Q: What does r²SCAN give for Mg5Ga5Al2 (C2/m)?
A: The ΔH_f is -0.1 eV/atom.

Task: estimate the r²SCAN result for MgIr4Sn6 (I-42m, no. 121).
Answer: ΔH_f -0.3 eV/atom

Task: estimate the r²SCAN result for Na4LiNp3N8 (R-3m).
Answer: ΔH_f -0.9 eV/atom

Q: What does r²SCAN give for La8Zn2Ga (C2/m)?
A: The ΔH_f is -0.2 eV/atom.

Q: What does r²SCAN give for Mg2IrGa3 (P63/mmc)?
A: The ΔH_f is -0.4 eV/atom.

Q: What does r2SCAN+rVV10 give for Rb3HoY2Se6 (C2/m)?
A: The ΔH_f is -2.0 eV/atom.

Q: What does r²SCAN give for La5MgZn6 (Immm, no. 71)?
A: The ΔH_f is -0.3 eV/atom.

Q: What does r²SCAN give for ZnAu2O4 (I4_1/a, no. 88)?
A: The ΔH_f is -0.6 eV/atom.